Computed values

At the BLYP level, TiFeBiPbO6 [#44] shows a largest spin moment on one atom of 3.509 μB.